Computed values

1. Al(CH3CH(CH2)CH3)2(CH3) adsorbed on Al-terminated Al3Ta(110): detailed balance with unit sticking on r2SCAN+rVV10//rev-vdW-DF2 (remark: the same calculation in rev-vdW-DF2 missed its lab check on binding energies; a bond is so stretched that an adsorbate may be little more than its pieces) log10 k_des(200 °C) in s⁻¹ 2.6, log10 k_des(300 °C) in s⁻¹ 5.6, log10 k_des(400 °C) in s⁻¹ 7.6